Simulation summary

| Compound | Method | d(Si–H) at the transition state for the bond being cleaved [Å] | Magnitude of the imaginary frequency at the transition state in the rigid-slab approximation [1/cm] | net QTAIM charge on the adsorbate in the transition state [e] | Zero-point energy correction to the forward activation energy [eV] |
|---|---|---|---|---|---|
| dissociation step SiH(a) → H(a) + Si(a) on PtSi(011) (Si-terminated, b < a < c) | rev-vdW-DF2 | 1.93 | 469 | 0.10 | -0.08 |
| loss of one H atom from adsorbed SiH2N(CH3)2 to the surface, forming SiHN(CH3)2* and H*, on Si-terminated TaSi2(10-12) | rev-vdW-DF2 | 2.18 | 693 | -0.78 | -0.10 |
| the reaction SiH2F2* → SiHF2* + H* on Si/Ti-terminated C54-TiSi2(131) (axes a < b < c) | rev-vdW-DF2 | 1.90 | 269 | -0.85 | -0.08 |